formula  symmetry  theory  remark  ΔH_f [eV per atom]  experimental value
tetragonal TlInSe2  I4/mcm  DFT-LDA  -  -0.47  -
tetragonal LaRuGa  P4/nmm  r²SCAN  -  -0.61  -
rock-salt HfN  Fm3̄m  r²SCAN  -  -1.99  formation enthalpy = -369.3 kJ/mol, or -1.914 eV/atom (298 K)
rhombohedral K₄BeP₂  R3̄m  SCAN  doubtful: it includes the strain energy of another functional's geometry  -0.52  -
Mg4Ag4BiSb3  P-43m  GGA-PBEsol  -  -0.23  -
Heusler ScAu₂In  -  GGA-PBEsol  -  -0.66  -
Sc2GaN3  I4/mmm  SevenNet-l3i5+D3(BJ) (machine-learned potential)  -  -1.46  -
orthorhombic HfZrTi₂N₂  Amm2  GGA-PBEsol  -  -1.40  -
orthorhombic YSc₂GaN₄  Cmmm  r²SCAN  -  -1.57  -
trigonal HfTa₂C₃  P3̄m1  PET-OMat-S (machine-learned potential)  -  -0.80  -
V2CN  P-6m2  PET-OMat-S (machine-learned potential)  -  -0.76  -
rhombohedral TaMo₂B₆  R3̄m  PET-OMAD-S (machine-learned potential)  -  -0.46  -
KLaTe2  R-3m  DFT-LDA  -  -1.46  -
tetragonal ScInN₂  P4/mmm  GGA-PBEsol  -  -0.91  -
rhombohedral NaTaN₂  R3̄m  r²SCAN  -  -1.15  -
tetragonal RhPtNiAl₃  P4mm  r²SCAN  -  -0.93  -
fluorite-type AuAl₂  -  r²SCAN  -  -0.49  formation enthalpy = -30.2 kcal/mol (298 K)
tetragonal Ag₂InGa  P4/mmm  GGA-PBEsol  -  0.01  -
hexagonal Nb₂VN₃  P6̄m2  RPBE  -  -1.14  -
rhombohedral CdBeSSe  R3m  PET-OMAD-S (machine-learned potential)  -  -0.69  -
trigonal Zr₂VN₃  P3̄m1  r²SCAN  doubtful  -1.62  -
Heusler ScPd2In  Fm-3m  DFT-LDA  -  -0.88  -
tetragonal Ti₂TaRu₃  P4/mmm  PET-OMat-S (machine-learned potential)  -  -0.61  -
tetragonal YScIn₂N₄  I4̄m2  MACE-MPA-0 (machine-learned potential)  -  -0.75  -
cubic Hg₄TeS₃  P4̄3m  GGA-PBEsol  -  -0.14  -
rhombohedral HgZnSSe  R3m  GGA-PBE  -  -0.43  -
cubic MgRu₂  Fd3̄m  PW91  -  0.15  -
Hf3TiC4  Pm-3m  GGA-PBEsol  -  -0.96  -
CsCl-type RuAl  -  r²SCAN  -  -0.72  formation enthalpy = -120 kJ/mol, or -0.64 eV/atom
cubic NbIr₃  Pm3̄m  r²SCAN  -  -0.67  -
bromellite (BeO)  -  GGA-PBE  -  -2.70  formation enthalpy = -609.4 kJ/mol (bromellite, 298.15 K)
tetragonal IrCuGa₂  P4/mmm  optB88-vdW  doubtful: it relaxed to a cell whose proportions differ from the given one's by over 8%  -0.16  -